DFT results

Within PBEsol ΔSCF on r2SCAN+rVV10 geometries, an O atom (in C3H7O; bonded to C, and to Hf of the surface; accepting an H bond from O) of reacted iPrOH (split into C3H7O (on Hf) and H (on O)) on bare monoclinic HfO2(001) (coverage 0.95 per nm²) (remark: its lab check passed, but had no case like this; the surface is metastable, as it has a lower form; other products may be lower) is found to have an O 1s core ionization energy (relative to the vacuum level of the surface with no adsorbate, calibrated using one experimental peak) of 536.78 eV and an O 1s BE shift from the substrate signal of 0.60 eV.
A surface O atom (bonded to H and Zn, and to Al of the adsorbate; donating an H bond to O; 0.7 Å above the adsorbate-free surface's top heavy atom) beside reacted AlMe3 (split into C2H6Al (on O) and CH3 (on Zn)) on hydroxylated w-ZnO(0001) with a bridging OH coverage of 5.6 nm⁻² (coverage 0.92 per nm²) was studied in HSE06 ΔSCF on r2SCAN+rVV10 geometries (remark: its lab check passed, but had no case like this; the slab has an unscreened polarization field; the slab's own field lowers the top's lines by roughly 0.2 eV against the substrate's; other products may be lower), where its O 1s core ionization energy (relative to the vacuum level of the surface with no adsorbate, calibrated using one experimental peak) equals 534.41 eV and its O 1s BE shift from the substrate signal equals 1.30 eV.
A surface O atom (bonded to H and Si, and to Fe of the adsorbate; level with the adsorbate-free surface's top heavy atom) beside the adsorbed product of the step O-Fe(C5H5)* + O3 → O-Fe(C5H5O3)* (earlier: FeCp2 binds at O-H and loses Cp as CpH) on hydroxylated α-cristobalite SiO<sub>2</sub>(101) (single silanols, 4.9 OH/nm²) (coverage 0.61 per nm²) was studied in HSE06 ΔSCF on r2SCAN+rVV10 geometries (remark: its lab check passed, but had no case like this; the product may have lower forms; less sure, as electrons probably drifted into a level that the hole pulls down), where its O 1s core ionization energy (relative to the vacuum level of the surface with no adsorbate, calibrated using one experimental peak) equals 539.37 eV and its O 1s BE shift from the substrate signal equals 1.42 eV.
Within r2SCAN ΔSCF on r2SCAN+rVV10 geometries, an O atom (bonded to H and O, and to Zr of the surface; donating an H bond to O) of intact adsorbed H2O2 on bare, unpassivated (-111) surface of the monoclinic polymorph of ZrO<sub>2</sub> (coverage 0.75 per nm²) (remark: its lab check passed, but had no case like this; at best metastable, as a reacted form is lower; less sure, as electrons probably drifted into a level that the hole pulls down) is found to have an O 1s core ionization energy (relative to the vacuum level of the surface with no adsorbate, calibrated using one experimental peak) of 538.50 eV, an O 1s BE shift from the substrate signal of 3.35 eV and a relaxation contribution to the O 1s chemical shift with respect to the substrate peak of 1.22 eV.
A surface O atom (bonded to H and 2 Al, and to B of the adsorbate; level with the adsorbate-free surface's top heavy atom) beside the adsorbed product of the step O-H* + O-BCl2* → (O)2BCl* + HCl (earlier: BCl3 binds at O-H and loses Cl as HCl) on hydroxylated α-Al<sub>2</sub>O<sub>3</sub>(0001) surface with 15.3 bridging OH groups per nm² (coverage 0.73 per nm²) was studied in PBEsol ΔSCF on r2SCAN+rVV10 geometries (remark: its lab check passed, but had no case like this; the product may have lower forms), where its O 1s core ionization energy (relative to the vacuum level of the surface with no adsorbate, calibrated using one experimental peak) equals 537.04 eV and its O 1s BE shift from the substrate signal equals 2.70 eV.